Computed values

GGA-PBEsol run on ScCu2GaO4 in P312, trigonal finished: volume = 11.8 Å³/atom